amorphous Si2N2O (1.7 NH2, 3.4 OH, 3.4 NH per nm²) with 0.8 HF per nm² adsorbed, lateral cell area of 1.18 nm²
functional: r²SCAN+rVV10
remark: a rebuilt layer, which a real surface needn't reach; from a provisional projection; one patch of a glass that a learned potential made; the starting surface has a lower form
mean F-Si ICOHP for added fluorine bonded to 1 Si: -8.73 eV
mean ICOBI per F–Si bond, added F with 1 Si neighbors: 0.64

cubic AlOs (Pm-3m, cubic), Br interstitial defect (Br_i), at 1 bar Br2, assuming no compound formation
functional: RPBE on rescaled r²SCAN geometries
remark: not checked against measurements; the small cell strains the interstitial, raising its energy
log₁₀ ceq (dissolved Br atoms per host atom, T = 100 °C): -116.3
log₁₀ ceq (dissolved Br atoms per host atom, T = 400 °C): -66.7
log₁₀ ceq (dissolved Br atoms per host atom, T = 800 °C): -43.7